Pd3CuIn (C2/c) was studied in HSE, where its calculated band gap equals 0.00 eV. MoNi (Pmma) was studied in r²SCAN, where its density equals 9.980 g/cm³, its mean distance to the nearest neighbour equals 2.583 Å, its lattice constant a equals 4.246 Å, its lattice constant b equals 2.607 Å, its lattice constant c equals 4.649 Å and its mean distance from Ni to its 12 nearest neighbours equals 2.623 Å. Within MS2, silicon ditelluride (SiTe₂) (Pa-3) is found to have a density of states within about 0.4 eV of the Fermi level of 0.567 states/eV per atom. Cr₂CoB₂ (Immm) was studied in r²SCAN, where its density of states within about 0.4 eV of the Fermi level equals 0.721 states/eV per atom. Within HSE03, a sheet of MnSeTe is found to have a calculated band gap of 0.00 eV. Within r²SCAN, BaAuGa (Pnma) is found to have a volume of 25.9 Å³ per atom. RbScSe₂ (R3m) was studied in PET-OMAD-S (machine-learned potential), where its shear modulus (Hill average) equals 24.06 GPa, its Young's modulus (Hill average) equals 60.49 GPa, its elastic constant C11 equals 70.53 GPa, its elastic constant C12 equals 26.63 GPa, its elastic constant C13 equals 23.37 GPa and its elastic constant C33 equals 86.27 GPa. Na2SrSeS (P-3m1) (4 + 4 superlattice) was studied in r²SCAN, where its energy of formation equals -1.71 eV per atom. Sr₄SeSTe₂ (Pmm2) was studied in PET-OMat-S (machine-learned potential), where its volume equals 33.8 Å³ per atom. Within PBEsol+DMFT, Fe₂Co₂Al₃Si (P4mm) (superlattice, 2/2 stacking) is found to have a largest lasting moment of a d shell in the paramagnet of 0.437 μB, a largest instantaneous moment of a d shell of 1.658 μB and a mass enhancement of the quasiparticles of 1.473. Within LDA, RuIrNi₄Al₂C (P4mm) (superlattice, 1/1 stacking) is found to have a density of states within about 0.4 eV of the Fermi level of 0.675 states/eV per atom. Ca₆SnGeO₂ (P4/mmm) (superlattice, 1/1 stacking) was studied in SOGGA, where its volume equals 21.1 Å³ per atom. TiNbW₂C₃ (Cm) (superlattice, 1/1 stacking) was studied in PET-MAD-S 1.6 (machine-learned potential), where its shear modulus (Hill average) equals 125.5 GPa, its Young's modulus (Hill average) equals 324.9 GPa, its highest zone-centre vibration of the computed cell equals 731.5 cm⁻¹, its Poisson's ratio (Hill average) equals 0.294, its longitudinal speed of sound in a polycrystal equals 6.205 km/s and its transverse speed of sound in a polycrystal equals 3.350 km/s. Within GGA-PBEsol, Sr₂AlInBi₄ (P4/mmm) (superlattice, 1/1 stacking) is found to have a bulk modulus of 43 GPa. Within PET-OMat-S (machine-learned potential), AuSn₄Sb (R-3m) is found to have a shear modulus (Hill average) of 3.67 GPa, a Young's modulus (Hill average) of 10.70 GPa, an elastic constant C11 of 46.24 GPa, an elastic constant C12 of 39.77 GPa, an elastic constant C13 of 36.98 GPa and an elastic constant C33 of 53.21 GPa. A sheet of tantalum diselenide (TaSe₂) was studied in HSE06+D3(BJ), where its density of states within about 0.2 eV of the Fermi level equals 0.489 states/eV per atom.